{"compound": "LiCa2SiN3", "space_group": "C2/m", "method": "r²SCAN", "theoretical density [g cm⁻³]": 2.98, "signed distance to the hull of all other phases (positive above) [meV atom⁻¹]": 28, "atomisation energy per atom [eV/atom]": 4.76}
{"compound": "MgSeCl6", "space_group": "R-3", "method": "r2SCAN+rVV10", "theoretical density [g cm⁻³]": 2.91, "signed distance to the hull of all other phases (positive above) [meV atom⁻¹]": 117, "atomisation energy per atom [eV/atom]": 2.59}
{"compound": "LiBaP", "space_group": "P63/mmc", "method": "r²SCAN", "theoretical density [g cm⁻³]": 3.78, "signed distance to the hull of all other phases (positive above) [meV atom⁻¹]": -40, "atomisation energy per atom [eV/atom]": 3.44}
{"compound": "trisodium yttrium hexafluoride", "space_group": "Pna21", "method": "r²SCAN", "theoretical density [g cm⁻³]": 3.59, "signed distance to the hull of all other phases (positive above) [meV atom⁻¹]": 71, "atomisation energy per atom [eV/atom]": 4.78}
{"compound": "lithium tetrasilicate", "space_group": "R3", "method": "r2SCAN+rVV10", "theoretical density [g cm⁻³]": 2.17, "signed distance to the hull of all other phases (positive above) [meV atom⁻¹]": 54, "atomisation energy per atom [eV/atom]": 6.10}
{"compound": "SrHg2F6", "space_group": "I4/mmm", "method": "r²SCAN", "theoretical density [g cm⁻³]": 7.49, "atomisation energy per atom [eV/atom]": 3.37}
{"compound": "Li2CdSiS4", "space_group": "Pmn21", "method": "r²SCAN", "theoretical density [g cm⁻³]": 2.84, "signed distance to the hull of all other phases (positive above) [meV atom⁻¹]": -31, "atomisation energy per atom [eV/atom]": 3.73, "measured": "density = 2.88 g/cm³ (orthorhombic, X-ray density)"}
{"compound": "BaO", "space_group": "Cmcm", "method": "r²SCAN", "theoretical density [g cm⁻³]": 5.57, "signed distance to the hull of all other phases (positive above) [meV atom⁻¹]": 46, "atomisation energy per atom [eV/atom]": 5.15, "measured": "BaO (Fm-3m): cohesive energy = 983 kJ/mol (298 K, standard enthalpy of atomisation); BaO (rock salt, Fm-3m): density = 5.992 g/cm³ (298 K, X-ray density)"}
{"compound": "NaBaOI", "space_group": "P4/nmm", "method": "rev-vdW-DF2", "theoretical density [g cm⁻³]": 4.26, "signed distance to the hull of all other phases (positive above) [meV atom⁻¹]": 224}
{"compound": "NbWHSe4", "space_group": "P-6m2", "method": "optB86b-vdW", "theoretical density [g cm⁻³]": 7.51, "signed distance to the hull of all other phases (positive above) [meV atom⁻¹]": 14}
{"compound": "MgTiN2", "space_group": "Cm", "method": "r²SCAN", "theoretical density [g cm⁻³]": 4.25, "atomisation energy per atom [eV/atom]": 5.56}
{"compound": "Na2PdSe2", "space_group": "Cmc21", "method": "r²SCAN", "theoretical density [g cm⁻³]": 4.58, "signed distance to the hull of all other phases (positive above) [meV atom⁻¹]": -38, "atomisation energy per atom [eV/atom]": 3.21}